Calculated properties

the reaction Zn(C2H5)(acac)* → Zn(acac)* + C2H5* on Mo(110) (acac: acetylacetonate) was studied in rev-vdW-DF2 (remark: a reactant or product has no intact minimum), where its Zn–C distance in the transition state, breaking bond equals 2.25 Å, its magnitude of the imaginary frequency at the transition state in the rigid-slab approximation equals 37 cm⁻¹, its q_ads(TS), net Bader charge equals -1.54 e and its ZPE correction to Ea,fwd equals -0.05 eV.
the formation of C2H6* and Zn* from Zn(C2H5)* and H* on Rh(111) was studied in rev-vdW-DF2 (remark: a lower path, on which other bonds change too, may exist), where its Zn–C distance in the transition state, breaking bond equals 2.18 Å, its transition-state C–H distance for the bond being formed equals 1.64 Å, its magnitude of the imaginary frequency at the transition state in the rigid-slab approximation equals 1003 cm⁻¹, its q_ads(TS), net Bader charge equals 0.42 e and its ZPE correction to Ea,fwd equals -0.05 eV.
Within rev-vdW-DF2, the reaction Zn(C2H5)2* → Zn(C2H5)* + C2H5* on Ir(111) (remark: it probably has a faster way to split; further bonds break past the saddle) is found to have a Zn–C distance in the transition state, breaking bond of 2.75 Å, a magnitude of the imaginary frequency at the transition state in the rigid-slab approximation of 49 cm⁻¹, a q_ads(TS), net Bader charge of 0.23 e and a ZPE correction to Ea,fwd of -0.01 eV.
Within rev-vdW-DF2, the reaction Zn(C2H5)2Cl* → Zn(C2H5)Cl* + C2H5* on Ru(0001) (remark: a reactant or product has no intact minimum; further bonds break past the saddle) is found to have a Zn–C distance in the transition state, breaking bond of 2.36 Å, a magnitude of the imaginary frequency at the transition state in the rigid-slab approximation of 72 cm⁻¹, a q_ads(TS), net Bader charge of -0.39 e and a ZPE correction to Ea,fwd of 0.00 eV.
Within rev-vdW-DF2, the formation of C2H6* and Zn* from Zn(C2H5)* and H* on Co(0001) is found to have a Zn–C distance in the transition state, breaking bond of 2.18 Å, a transition-state C–H distance for the bond being formed of 1.66 Å, a magnitude of the imaginary frequency at the transition state in the rigid-slab approximation of 1161 cm⁻¹, a q_ads(TS), net Bader charge of 0.19 e and a ZPE correction to Ea,fwd of -0.09 eV.